{"compound": "amorphous In-Ga-Zn oxide (In:Ga:Zn = 2:2:1)", "system": "hydroxyl's O at interstitial H (charge +1)", "method": "r2SCAN meta-GGA", "remark": "such values missed their lab check; a learned potential made the glass; some sites include a lasting rearrangement of the glass", "mean absolute ¹⁷O NQCC (C_Q) of 33 oxygen sites [MHz]": 5.52, "minimum absolute nuclear quadrupole coupling constant C_Q of oxygen-17 among 33 sites [MHz]": 2.76, "maximum absolute nuclear quadrupole coupling constant C_Q of oxygen-17 among 33 sites [MHz]": 7.32, "site-to-site variation in the absolute ¹⁷O quadrupole coupling constant C_Q (1σ, 33 sites) [MHz]": 0.94}
{"compound": "amorphous mixed oxide of indium, gallium and zinc in the atomic proportions 3:2:1", "system": "O atom (of those within 4 Å) whose 1s level changes most at an O vacancy (charge +2)", "method": "LAK on r²SCAN geometries", "remark": "such values missed their lab check; a learned potential made the glass; some sites aren't minima in HSE06; some sites include a lasting rearrangement of the glass", "mean absolute ¹⁷O NQCC (C_Q) of 36 oxygen sites [MHz]": 3.69, "minimum absolute nuclear quadrupole coupling constant C_Q of oxygen-17 among 36 sites [MHz]": 1.37, "maximum absolute nuclear quadrupole coupling constant C_Q of oxygen-17 among 36 sites [MHz]": 6.18, "site-to-site variation in the absolute ¹⁷O quadrupole coupling constant C_Q (1σ, 36 sites) [MHz]": 1.25, "site-averaged magnitude of C_Q for ¹⁷O coordinated to 2 In and 1 Ga (4 sites) [MHz]": 4.31, "average absolute quadrupolar coupling constant C_Q of O-17, 5 sites bonded to 2 In, 1 Ga and 1 Zn [MHz]": 2.90}
{"compound": "amorphous mixed oxide of indium, gallium and zinc in the atomic proportions 3:1:2", "system": "hydroxyl's O at interstitial H (charge +1)", "method": "LAK on r²SCAN geometries", "remark": "such values missed their lab check; a learned potential made the glass; some sites aren't minima in HSE06; some sites include a lasting rearrangement of the glass", "average absolute quadrupolar coupling constant C_Q of O-17, 6 sites bonded to 3 In [MHz]": 5.69}
{"compound": "amorphous mixed oxide of indium, gallium and zinc in the atomic proportions 2:1:2", "system": "hydroxyl's O at interstitial H (charge -1; with two electrons trapped on metals)", "method": "r2SCAN meta-GGA", "remark": "such values missed their lab check; a learned potential made the glass; most sites may ionize in a larger cell; some sites aren't minima in HSE06; most sites include a lasting rearrangement of the glass; most sites are probably less stable than at charge +1", "site-averaged magnitude of C_Q for ¹⁷O coordinated to 2 In and 1 Zn (7 sites) [MHz]": 4.97, "site-averaged magnitude of C_Q for ¹⁷O coordinated to 1 In and 2 Zn (6 sites) [MHz]": 5.85}
{"compound": "amorphous In-Ga-Zn oxide (In:Ga:Zn = 2:3:1)", "system": "O atom (of those within 4 Å) whose 1s level changes most at an O vacancy holding one H (charge +1)", "method": "r2SCAN meta-GGA", "remark": "such values missed their lab check; a learned potential made the glass; some sites include a lasting rearrangement of the glass", "mean absolute ¹⁷O NQCC (C_Q) of 24 oxygen sites [MHz]": 4.35, "minimum absolute nuclear quadrupole coupling constant C_Q of oxygen-17 among 24 sites [MHz]": 1.69, "maximum absolute nuclear quadrupole coupling constant C_Q of oxygen-17 among 24 sites [MHz]": 6.67, "site-to-site variation in the absolute ¹⁷O quadrupole coupling constant C_Q (1σ, 24 sites) [MHz]": 1.47, "site-averaged magnitude of C_Q for ¹⁷O coordinated to 2 Ga and 1 Zn (3 sites) [MHz]": 5.10, "site-averaged magnitude of C_Q for ¹⁷O coordinated to 2 In and 1 Ga (3 sites) [MHz]": 5.23}